DFT results

| compound | space group | method | ΔEf [eV atom⁻¹] |
|---|---|---|---|
| trigonal TiWC | #156 | DFT-PBEsol | -0.54 |